First-principles data

When a vacancy of Ga in CuAu-I ordered InGaAs2 (P-4m2) (In and Ga in alternate (001) planes (the real alloy is mostly random), charge -3) is calculated with r2SCAN meta-GGA (remark: such values missed their lab check; one k-point can split like atoms by about 0.3 eV), the ΔE_B(As 3d) relative to the perfect crystal (initial state, mean of 4 atoms 2.2 Å from the defect centre) is -1.15 eV.